Computed values

crystal, system, functional, remark, result
"Si(100)-(2×1), with one Cl on each dimer atom", "C atom (in C4H10Ga; bonded to 3 H and C; one of 2 alike) of reacted GaEt3 (split into C4H10ClGa (with Cl from the slab, with no bond to the surface) and C2H5 (on Si)), coverage 0.85 per nm²", HSE06 ΔSCF on r²SCAN+rVV10 geometries, not checked against measurements; other products may be lower, C 1s binding energy shift relative to C bonded to 3 H and C in gas-phase GaEt3 -0.80 eV
gas-phase ligand-exchange reaction WCl₆ + Zn(C₂H₅)₂ → W(C₂H₅)Cl₅ + Zn(C₂H₅)Cl, -, CCSD(T)//ωB97X-D3(BJ), not checked against measurements, H(products) − H(reactants) at 298 K -73.1 kJ mol⁻¹
"Al₀.₂₅Ga₀.₇₅N (101̄0) surface, otherwise clean", "reaction CH3* + H* → CH4(g) (recombinative desorption) at two bonded surface atoms (Ga-CH3 and N-H), 1.29 nm² supercell", transition-state theory on ωB97M-V//r²SCAN+rVV10, r2SCAN+rVV10 missed its lab check on barriers; one random arrangement of the alloy, "log k (base 10, s⁻¹), 700 °C -0.1; log k (base 10, s⁻¹), 900 °C 2.1; log k (base 10, s⁻¹), 1100 °C 3.7"
perovskite-phase BaTiO₃ with Ca occupying 5 of the Ba sites in 8 formula units, "one quasi-random cell, stress-free, space group Pmm2", r²SCAN+rVV10, not checked against measurements, ECN of Ca 8.7; largest Ca displacement magnitude u_max from ideal positions 0.56 Å; average Ti bond length 1.931 Å; shortest Ti–ligand distance 1.805 Å; ECN of Ti 5.3; largest Ti displacement magnitude u_max from ideal positions 0.25 Å